First-principles data

Ag2InO4 (I41/a) by MACE-MPA-0 (machine-learned potential) -> mean atomic volume 12.4 Å³/atom
La2VNiO6 (R-3) by hybrid DFT (HSE06) (remark: not the ground state) -> calculated energy band gap 2.76 eV